Calculated properties

RuSi [Pm-3m], interstitial B next to a vacancy of Ru; r2SCAN (remark: not checked against measurements); defect formation energy relative to the lowest-energy B site at the Ru-rich limit where a native defect becomes spontaneous 1.63 eV; defect formation energy relative to the lowest-energy B site at the Si-rich limit where a native defect becomes spontaneous 0.17 eV; E$_f$ − E$_f$,min for B sites at mid-range chemical potentials 0.90 eV